Computed values

carbon ditelluride in Pbcn, orthorhombic, +0.8% biaxial strain in the (001) plane
functional: LDA
computed minimum direct energy gap: 1.129 eV

Ti₂CoS₄ in C2/m, monoclinic
functional: PBEsol+DMFT
largest persistent d-electron local moment in the paramagnet: 0.637 μB
maximum instantaneous local moment of a d shell: 1.536 μB
quasiparticle mass enhancement: 1.777

C16H14IN3Te2 in P1
functional: HSE06+D3(BJ)
computed bandgap: 2.80 eV

MnN₂Se₂ in P3̄m1, trigonal
functional: LDA
density of states within about 0.2 eV of the Fermi energy: 0.268 states/eV per atom
spin polarization near the Fermi level: -48.86 %
largest on-site spin moment: 2.808 μB